[DFT (r2SCAN)] Pb4CdS2Se3 (R3m, No. 160): ΔHf = -0.66 eV atom⁻¹
[AM05] SnGeGa4Se8 (R3m, No. 160): D(E) averaged from about 0.4 eV below to about 0.4 eV above EF = 0.364 states/eV per atom
[DFT (PBEsol)] CsCdP3O6 (R3, No. 146): volume = 17.3 Å3/atom
[DFT (r2SCAN)] TlRbK2Cl4 (P2/m, No. 10): volume = 32.8 Å3/atom
[LDA (VWN)] MgMn2B2 (I4/mmm, No. 139): D(E) averaged from about 0.2 eV below to about 0.2 eV above EF = 0.679 states/eV per atom, spin polarisation near the Fermi level = 43.98 %, largest on-site spin moment = 0.434 Bohr magnetons
[hybrid DFT (HSE06)] In2Ga3P4Sb (R3m, No. 160): calculated min. direct gap = 0.341 eV
[PET-OMat-S (machine-learned potential)] FePt4Zn (P4/mmm, No. 123), -4.5% biaxial strain in the (001) plane: strain energy Es = 48.51 meV per atom, mean in-plane stress σ∥ (positive = tensile) = -13.96 GPa
[DFT (r2SCAN)] rhodium monoarsenide (Pnma, No. 62), +1.6% uniaxial strain along [001]: d_max from As to its first coordination shell = 2.664 angstrom, strain averaged over the two transverse directions = -0.516 %
[hybrid DFT (HSE06)] MgZn3Hf4N8 (C2, No. 5): calculated energy gap = 3.34 eV
[TASK] Te2SeSO8 (Cm): calculated min. direct gap = 4.171 eV
[DFT (PBEsol)] Ru7Ga3 (C2/m): volume = 13.6 Å3/atom
[MN12-SX] CaS2 (Pna21): calculated energy gap = 3.42 eV
[r2SCAN+SOC] Hf4Ru5Li (P4/mmm, No. 123): ΔHf = -0.60 eV atom⁻¹
[DFT (r2SCAN)] VCo2PdN (P4/mmm, No. 123): density ρ = 8.509 g/cm^3, mean NN distance = 2.071 angstrom, cell parameter a = 3.810 angstrom, c-axis length = 3.889 angstrom, ⟨dNN⟩ (V site, 2-fold coordination) = 1.944 angstrom
[hybrid DFT (HSE06)] Sc2Al3BN6 (R3, No. 146), +2% biaxial strain in the (0001) plane: me* = 1.08 m_e
[r2SCAN+D3(BJ)] zinc aluminum selenide (R-3m, No. 166): me* = 0.38 m_e
[DFT (r2SCAN)] PuIn3 (P4/mmm, No. 123), +0.8% biaxial strain in the (001) plane (remark: not the ground state): net magnetization = 0.00 μ_B/atom
[revTPSS] TiCr5In2 (P-4m2, No. 115): D(E) averaged from about 0.2 eV below to about 0.2 eV above EF = 0.805 states/eV per atom
[DFT (PBEsol)] neptunium disilicide (C2/c, No. 15), +3.6% uniaxial strain along [010]: d_max from Np to its first coordination shell = 3.078 angstrom, strain averaged over the two transverse directions = -0.579 %
[hybrid DFT (HSE06)] FeRuPt4Ni4 (P4mm): calculated energy gap = 0.00 eV
[PET-MAD-S 1.6 (machine-learned potential)] InAl3SbAs3 (P3m1, No. 156), -1% biaxial strain in the (0001) plane: volume = 25.4 Å3/atom
[MACE-MPA-0 (machine-learned potential)] perovskite thallium manganese fluoride, -1% uniaxial strain along [001]: strain energy Es = 0.362 meV per atom, σ (uniaxial, tension positive) = -0.722 GPa
[optPBE-vdW] K3AsP2 (C2/c, No. 15): volume = 33.5 Å3/atom
[PET-OMat-S (machine-learned potential)] Sn2Pb2SSeTe2 (R3m, No. 160): ΔHf = -0.41 eV atom⁻¹